At the r2SCAN on HSE06 geometries level, calcium replacing tin (Ca(Sn)) in rutile SnO2 (P42/mnm, tetragonal) (charge +1, spin 3/2, about Cs symmetry, nucleus: Ca with 6 O at 2.16 to 2.36 Å, part of the defect, 2.29 Å from the atom with the most spin) (remark: the ground state is unsure) shows an eQV_zz/h for ⁴³Ca of -4.27 MHz and an atomic spin population (Voronoi partitioning) of -0.014 electrons.
At the HSE06-D3(BJ)//r2SCAN+rVV10 with a ωB97M-V cluster correction level, the reaction O-Al(NMe2)2* + H2O → O-Al(NMe2)(OH)* + HNMe2 (co-reactant's ligand exchange; following O-H* + Al(NMe2)3 → O-Al(NMe2)2* + HNMe2; the grafted Al is bonded to one O and one OH of the surface) on α-cristobalite SiO2(101) with a single-silanol density of 4.9 nm⁻² (calculated in a cell of 1.63 square nanometers) (remark: not checked against measurements; other bonds change too) shows a reaction energy from separated reactants to separated products of -2.27 eV.
At the PBEsol with a finer k-mesh on r2SCAN+rVV10 geometries level, a shorted capacitor of polar (Pca21) Hf0.5Zr0.5O2 (001) between Mo(110) electrodes (8 cation planes thick, ordered alloy, bcc Mo strained to fit the film, abrupt single-domain model, polarization counted from cubic fluorite, with Mg in place of all the outermost cations and 1 O removed for each outermost cation at its top interface, at the top electrode) (remark: the same calculation in r2SCAN+rVV10 missed its lab check; includes any change in the interface's bonding) shows a switching-induced shift of the electron injection barrier (P away from minus toward the electrode) of 0.17 eV.
At the optB86b-vdW on r2SCAN geometries level, Zn impurity in NbAl3 (I4/mmm, tetragonal) (element-rich limits at μi = μi(pure element) or where a vacancy formation energy reaches zero, other compounds neglected) (remark: the same calculation in r2SCAN missed its lab check) shows an equilibrium activation energy for diffusion by the Al vacancy mechanism, relative to its most stable site (Nb-rich limit) of 2.72 eV and an activation energy for Al-vacancy-mediated diffusion at equilibrium under Al-rich conditions, referenced to the most stable site of 3.28 eV.
At the HSE level, indium replacing hafnium (In(Hf)) in ferroelectric orthorhombic HfO2 (charge 0, spin 1/2, about C1 symmetry, nucleus: In with 7 O at 2.07 to 2.47 Å, part of the defect, 2.47 Å from the atom with the most spin) (remark: a lower, rearranged state exists; the electron may be partly the host's own; the isotropic part lacks core polarization) shows a ¹¹⁵In hyperfine A-tensor eigenvalue with the smallest absolute value of -96.0 MHz, an intermediate-magnitude principal value of the ¹¹⁵In hyperfine tensor of -103 MHz and an A(¹¹⁵In) principal value (largest in magnitude) of -104 MHz.
At the harmonic transition-state theory on r2SCAN+rVV10//rev-vdW-DF2 level, the reaction CO* → C* + O* on Si-terminated NiSi2(111) precovered with 7.8 CO per nm² (1.15 nm² of surface per periodic cell) (remark: the same calculation in rev-vdW-DF2 missed its lab check on clean surfaces' barriers; the surface itself rearranges; an adsorbed state may be short-lived; the layer has a lower arrangement that the search missed; the layer is metastable) shows a log10 k_fwd (s⁻¹) at 200 °C of -2.6, a log10 k_fwd (s⁻¹) at 300 °C of 0.2 and a log10 k_fwd (s⁻¹) at 400 °C of 2.2.
According to r2SCAN+rVV10, a single Sb atom adsorbed on Ta(110) (remark: this method missed its lab check on barriers) has a lowest hopping diffusion barrier of 0.466 eV.
According to RPBE at r2SCAN's lattice, a pair made of germanium replacing silicon and magnesium replacing silicon (Ge(Si)–Mg(Si)) in β-Si3N4 (P63/m, hexagonal) (charge -1, Cs symmetry, local vibrational mode: the 2nd highest of 2, mostly of atoms other than the defect's Mg) has a harmonic frequency ω of 1189 cm-1.
According to PBE0-D3(BJ)/SMD//B3LYP-D4, the aqueous cleavage of the Ge-Ge bond of Ge(OGeH3)2(GeH3)-GeH3 (a cluster model of germanium under its native oxide) by OH⁻ (3 further explicit waters, etchant at 1 mol/L, associative path) (remark: this method missed its lab check; the change with temperature is unreliable; ωB97M-V's barriers for Ge and SiGe are far above those from measured etch rates) has a log₁₀(k_TST/s⁻¹) per bond (80 °C, [etchant] = 1 M) of 0.5.
According to HSE, F on O's site next to Li on Be's site in wurtzite BeO (P63mc) (in its lowest form at each charge) (remark: the pair may not be bound; not checked against measurements) has a CTL (0/-2) referenced to the valence band edge, cell volume changed hydrostatically by -1.5% of 8.673 eV, a CTL (0/-2) referenced to the valence band edge, cell volume changed hydrostatically by +1.5% of 8.469 eV, a thermodynamic transition level ε(0/-2) relative to the valence band maximum under -2% biaxial strain in the (001) plane of 8.643 eV, a thermodynamic transition level ε(0/-2) relative to the valence band maximum under +2% biaxial strain in the (001) plane of 8.308 eV, a Fermi level above EV at which the stable charge state changes between 0 and -2, for the lowest-energy defect orientation at -1% strain under uniaxial stress along [100] of 8.579 eV and a Fermi level above EV at which the stable charge state changes between 0 and -2, for the lowest-energy defect orientation at +1% strain under uniaxial stress along [100] of 8.514 eV.
According to rev-vdW-DF2, cyclo[CH(SiCl2)CHCHCHCH] adsorbed on Mo/Si-terminated tetragonal MoSi2(110) has a nearest-neighbour Si_ads–Mo_surf distance of 2.50 Å, a shortest adsorbate-surface Si-Si bond length of 2.79 Å, a nearest-neighbour Cl_ads–Mo_surf distance of 2.67 Å, a nearest-neighbour C_ads–Si_surf distance of 1.96 Å, a nearest-neighbour C_ads–Mo_surf distance of 2.35 Å and a r_max(Cl–Si), adsorbate-internal bonds of 2.43 Å.
According to LAK on r2SCAN geometries, AlP (F-43m) with O on 1.56% of the P sites (3.8×10²⁰ cm⁻³) (periodic array of neutral dopants, at the undoped r2SCAN lattice, site symmetry 3m, no spin-orbit coupling) (remark: not checked against measurements; other states lie between the host-like edges) has a computed Eg between filled and empty bands (doped supercell, sampled k-points) of 0.714 eV.
At the HSE level, a pair made of lanthanum replacing zirconium and hydrogen at an interstitial site (La(Zr)–H(i)) in m-ZrO2 (charge +1, spin 1/2, about C1 symmetry, nucleus: Zr with 7 O at 2.01 to 2.37 Å, 2.13 Å from the atom with the most spin) (remark: a lower, rearranged state exists) shows a CQ(⁹¹Zr) of -45.5 MHz, an EFG asymmetry parameter η of 0.13, an atomic spin population (Voronoi partitioning) of -0.015 electrons, a site-projected net spin of s character (PAW sphere) of -0.002 electrons and a Nd↑ − Nd↓ in the atom's PAW sphere of -0.011 electrons.
According to ωB97M-V/C-PCM//B3LYP-D4, the aqueous cleavage of the Si-O bond of Si(OSiH3)F2-OSiH3 (a cluster model of SiO2) by acid hydrolysis with H3O⁺ (2 further explicit waters, etchant at 1 mol/L, associative path) (remark: this method missed its lab check; probably too high, as the hydronium must stay beside the bond) has a TS3 free energy vs. free reactants (H transfer with Si-O bond rupture, 25 °C) of 89.7 kJ/mol and a Gibbs free energy of the product complex relative to the separated reactants at 25 °C of 55.3 kJ/mol.
According to LAK on r2SCAN geometries, an O atom (bonded to 1 In and 2 Ga; 2.87 Å from the defect) at an O vacancy (charge +2; the missing O was bonded to 1 In and 2 Ga; nearest metals Ga at 2.1 Å, In at 2.3 Å, Ga at 3.1 Å, Ga at 3.5 Å and In at 3.6 Å) in amorphous InGaO_x (In/Ga = 1/5) (remark: such values missed their lab check; a learned potential made the glass) has a C_Q(¹⁷O) of 4.60 MHz.
At the level of a collision-limit estimate on ωB97M-V//PBE0-D3(BJ), the gas-phase reaction YMeCl2 → YCl2 + Me (remark: not checked against measurements) shows a log10(k∞,max/s⁻¹) at 200 °C of -15.2, a log10(k∞,max/s⁻¹) at 300 °C of -9.6 and a log10(k∞,max/s⁻¹) at 400 °C of -5.7.
At the r²SCAN level, a Si dangling bond (backed by three N) with added H near the interface of Si3N4 on the polar faces of GaN (1.0 Å into the amorphous Si3N4 from interface 2, the N face, (000-1), of GaN against Si3N4) (remark: one site in one model; a lower structure may be missing; not checked against measurements) shows an Eb vs. free H atom (EF = Ec of GaN, > 0 if bound) of 3.96 eV.
At the r²SCAN level, chromium at an interstitial site (Cr(i)) in zinc-blende BN (zero net charge) (remark: rough, as an atom is too loosely held to be harmonic) shows a bond-stretching force constant k between Cr and its nearest B neighbor of 21.0 eV/Å², a bond-stretching force constant between chromium and each of its 2nd to 3rd closest boron atoms of 19.3 eV/Å², a bond-stretching force constant k between Cr and its 4th closest B atom of 16.6 eV/Å², a radial force constant kr between Cr and each of its 2 nearest N neighbours of 17.2 eV/Å², a k_stretch(Cr–N) for the 3rd nearest N of 16.3 eV/Å² and a bond-stretching force constant k between Cr and its 4th closest N atom of 16.5 eV/Å².
At the rev-vdW-DF2 level, Ta in place of one Al atom 2.1 Å below the Al/Ru-terminated RuAl(110) surface (remark: this method missed its lab check on pure metals) shows a substitutional formation energy E_form (Ta supplied by solid tantalum, Al removed to solid aluminum) of -0.51 eV and a seg. energy (ref. like site at depth 4.2 Å, negative favors this site) of -0.05 eV.
At the r2SCAN+rVV10 level, one V atom on a free-standing 1H-MoSe2 sheet with an O impurity on one Se site of the upper surface (at the site with the largest binding energy) (remark: a lower state that displaces an atom of the sheet isn't counted) shows a shortest V-Se distance of 2.52 Å.
At the RPBE on r2SCAN geometries level, tantalum replacing aluminum (Ta(Al)) in RhAl (Pm-3m, cubic) (element-rich limits at μi = μi(pure element) or where a vacancy formation energy reaches zero, other compounds neglected) (remark: not checked against measurements; may not be converged with the cell's size) shows a dissolution energy of Ta from bulk Ta (Rh-rich) of -0.13 eV and a dissolution energy of Ta from bulk Ta (Al-rich) of 1.46 eV.
According to r2SCAN+rVV10, HCOOH adsorbed on F-terminated Si(100)-(2×1) with one F per dimer atom (molecular adsorption, coverage 0.85 nm⁻²) (remark: at best metastable, as a reacted form is lower in r2SCAN+rVV10) has an O-H(ads)···F hydrogen bond length (shortest, H···F) of 1.76 Å, a largest Δr(C–O) upon adsorption of -0.029 Å, a largest Δr(O–H) upon adsorption of 0.006 Å and a largest Δr(C–H) upon adsorption of -0.005 Å.
According to harmonic transition-state theory on optB88-vdW//rev-vdW-DF2, Cl abstraction from adsorbed AlCpCl2, giving adsorbed AlCpCl and adsorbed Cl, on Al/Co-terminated CoAl(110) (remark: the same calculation in rev-vdW-DF2 missed its lab check on barriers; an adsorbate's ring lies on the surface, and has nearly left its metal) has a log10 k_fwd (s⁻¹) at 200 °C of 11.5, a log10 k_fwd (s⁻¹) at 300 °C of 11.7, a log10 k_fwd (s⁻¹) at 400 °C of 11.8 and a log10 of the site-normalized backward rate constant in s⁻¹ at unit coverages, 300 °C of 10.7.
At the HSE level, interstitial Ta in InAlP2 (P-4m2) (remark: a lower state may be missing; spin-orbit coupling matters here, and is left out; less sure for a partly filled d or f shell; a charge may not be stable; this method missed its lab check) shows a charge-state transition level (4+/2+) referenced to the VBM of 0.28 eV, a charge-state transition level (4+/2+) under the CBM of 1.99 eV, an acceptor ionization energy (0/1−) of 2.22 eV and a charge-state transition level (0/1−) under the CBM of 0.05 eV.